Computed values

- tetragonal NaMgAs (space group P4/nmm): r²SCAN relative energy of the half-Heusler phase 84 meV per atom